First-principles data

H-covered 4H-SiC(11-20), neutral Sn atom on Si's site, 1.07 nm² cell
functional: r2SCAN+rVV10
Hirshfeld charge of the Sn atom (in the top atomic layer): 0.47 e
Hirshfeld charge of the Sn atom (in the second atomic layer): 0.47 e
Hirshfeld charge of the Sn atom (in the third atomic layer): 0.46 e
Hirshfeld charge of the Sn atom (in the fourth atomic layer): 0.45 e
Hirshfeld charge of the Sn atom (in the fifth atomic layer): 0.45 e